the reaction SiH3CH3* → SiH2CH3* + H* on Co/Si-terminated CoSi(100) precovered with 1.3 iPr-amd per nm², 1.56 nm² cell, iPr-amd: N,N'-diisopropylacetamidinate by rev-vdW-DF2 -> Si–H distance in the transition state, breaking bond 2.47 Å, magnitude of the imaginary vibrational wavenumber at the saddle point, slab kept rigid 455 cm-1, Q_ads^TS (Bader, net) -0.27 e, zero-point energy correction to the forward activation energy -0.06 eV
SiH2Cl2(ads) → SiHCl2(ads) + H(ads) on TiSi2(111) (C54 phase, Si termination, F precoverage 15.4 nm⁻²), 1.36 nm² cell by rev-vdW-DF2 (remark: the layer has a lower arrangement that the search missed; the surface itself rearranges; counts from the reactant's rearranged layer; may include a further rebuilding of the surface) -> Si–H distance in the transition state, breaking bond 2.09 Å, magnitude of the imaginary vibrational wavenumber at the saddle point, slab kept rigid 593 cm-1, Q_ads^TS (Bader, net) -0.38 e, zero-point energy correction to the forward activation energy -0.06 eV